trigonal ordered ZnSe0.5Te0.5 in P3m1, trigonal | MACE-MPA-0 (machine-learned potential) | lowest optical phonon at the zone centre (negative if imaginary) 45.88 cm⁻¹
rhombohedral GeBiSbSe4 in R3m, rhombohedral | DFT (LDA) | lowest optical phonon at the zone centre (negative if imaginary) 47.28 cm⁻¹
monoclinic BiSb3Se2Te4 in Cm, monoclinic | DFT-PBEsol | lowest optical phonon at the zone centre (negative if imaginary) 37.16 cm⁻¹
rhombohedral intermetallic PtCu4 in R-3m, rhombohedral | PET-OMat-S (machine-learned potential) | lowest optical phonon at the zone centre (negative if imaginary) 54.40 cm⁻¹
tetragonal intermetallic Hf2RuNi in P4/mmm, tetragonal | DFT-PBE | lowest optical phonon at the zone centre (negative if imaginary) 82.22 cm⁻¹
monoclinic ordered W0.5Mo0.5Ni2 in C2/m, monoclinic | PET-OMat-S (machine-learned potential) | lowest optical phonon at the zone centre (negative if imaginary) 106.3 cm⁻¹
Ga3Al2As2Sb3 in Cm | MACE-MPA-0 (machine-learned potential) | lowest optical phonon at the zone centre (negative if imaginary) 49.19 cm⁻¹
trigonal Zn2AsI in P3m1, trigonal | PET-MAD-S 1.6 (machine-learned potential) | lowest optical phonon at the zone centre (negative if imaginary) 47.17 cm⁻¹
SrFePdGe2 in I-4m2 | MACE-MPA-0 (machine-learned potential) | lowest optical phonon at the zone centre (negative if imaginary) 86.63 cm⁻¹
monoclinic intermetallic W2Mo5 in C2/m, monoclinic | EAM (force field) | lowest optical phonon at the zone centre (negative if imaginary) 137.0 cm⁻¹
ThRhAl in P-62m | SevenNet-0 (machine-learned potential) | lowest optical phonon at the zone centre (negative if imaginary) 51.26 cm⁻¹
CoAg in P-6m2 | DFT-PBEsol | lowest optical phonon at the zone centre (negative if imaginary) 99.70 cm⁻¹
tetragonal intermetallic RhAuPb4 in I422, tetragonal | PET-OMat-S (machine-learned potential) | lowest optical phonon at the zone centre (negative if imaginary) 33.35 cm⁻¹
WMoSi4 in C2/m | PET-MAD-S 1.6 (machine-learned potential) | lowest optical phonon at the zone centre (negative if imaginary) 167.7 cm⁻¹
rhombohedral ordered AlP0.5As0.5 in R3m, rhombohedral | DFT-PBEsol | lowest optical phonon at the zone centre (negative if imaginary) 85.09 cm⁻¹ | mean electronic relative permittivity 8.911
monoclinic AlIn2PAs2 in Cm, monoclinic | DFT (LDA) | lowest optical phonon at the zone centre (negative if imaginary) 60.01 cm⁻¹
monoclinic zirconium tin selenide (ZrSnSe4) in P2/m, monoclinic | optB88-vdW | lowest optical phonon at the zone centre (negative if imaginary) 23.21 cm⁻¹
rhombohedral YbBaPBr in R3m, rhombohedral | DFT-PBE | lowest optical phonon at the zone centre (negative if imaginary) 57.45 cm⁻¹ | mean electronic relative permittivity 5.878
monoclinic calcium magnesium carbide (CaMgC4) in Cm, monoclinic | PET-OMAD-S (machine-learned potential) | lowest optical phonon at the zone centre (negative if imaginary) 97.96 cm⁻¹
orthorhombic niobium molybdenum nitride (Nb2MoN3) in Cmcm, orthorhombic | PET-MAD-S 1.6 (machine-learned potential) | lowest optical phonon at the zone centre (negative if imaginary) 165.8 cm⁻¹
monoclinic TiSc2SiO7 in Cm, monoclinic | rigid-ion Morse (force field) | lowest optical phonon at the zone centre (negative if imaginary) 31.16 cm⁻¹
rhombohedral Ga4InAs4Sb in R3m, rhombohedral | PET-OMat-S+D3(BJ) (machine-learned potential) | lowest optical phonon at the zone centre (negative if imaginary) 32.30 cm⁻¹
tetragonal ordered Ta0.5Nb0.5Ru in P4/mmm, tetragonal | DFT-r2SCAN | lowest optical phonon at the zone centre (negative if imaginary) 110.1 cm⁻¹
RuNiSi2 in P21 | DFT-PBEsol | lowest optical phonon at the zone centre (negative if imaginary) 143.9 cm⁻¹